{"compound": "one Cr atom on free-standing monolayer 1T-PtSe2 with two Se vacancies, one in each face and as close as they can be", "method": "rev-vdW-DF2 on r²SCAN+rVV10 geometries", "remark": "the same calculation in r2SCAN+rVV10 missed its lab check; may not be converged", "energy of the transition state for crossing the sheet, with the free atom as zero [eV]": -3.14, "energy at the through-sheet saddle point with respect to an adatom on the defect-free sheet [eV]": -1.50}
{"compound": "one Nb adatom on free-standing monolayer h-BN with a tetravacancy (one N and its three neighbours removed) whose 6 rim atoms each hold one H", "method": "RPBE on r²SCAN+rVV10 geometries", "remark": "the same calculation in r2SCAN+rVV10 missed its lab check", "energy of the transition state for crossing the sheet, with the free atom as zero [eV]": 0.47, "energy at the through-sheet saddle point with respect to an adatom on the defect-free sheet [eV]": 0.94}